Calculated properties

r²SCAN run on rhombohedral Al4GaPSb4 (#160), under biaxial strain of +1% in the (0001) plane (remark: without LO-TO splitting) finished: top zone-centre optical mode = 419 1/cm
SevenNet-l3i5 (machine-learned potential) run on tetragonal NiFeP (#129) finished: bulk modulus = 190 GPa
r2SCAN+D4 run on rhombohedral KClF2 (#166) finished: low-frequency dielectric constant = 5.9
r²SCAN run on trigonal WTaSi2C4 (#156) finished: frequency of the lowest Γ-point optical mode (negative values denote imaginary frequencies) = 78.25 1/cm
GGA-PBEsol run on tetragonal Al2GaAs2Sb (#119), under 6 GPa finished: frequency of the lowest Γ-point optical mode (negative values denote imaginary frequencies) = 51.74 1/cm, orientation-averaged phonon thermal conductivity at 300 K = 19.07 W/(m·K), lattice contribution to the thermal conductivity normal to the c axis at 300 K = 21.55 W/(m·K), direction-averaged lattice contribution to the thermal conductivity at 300 K with every element isotopically pure = 19.29 W/(m·K)
GGA-PBEsol run on tetragonal Nb2V (#139) finished: frequency of the lowest Γ-point optical mode (negative values denote imaginary frequencies) = 172.8 1/cm
GGA-PBEsol run on monoclinic Au2Ba4AsP (#10) finished: cell volume per atom = 35.3 A^3/atom
HISS run on Al2Ga2N3As (Cm) (remark: doubtful) finished: theoretical bandgap = 0.67 eV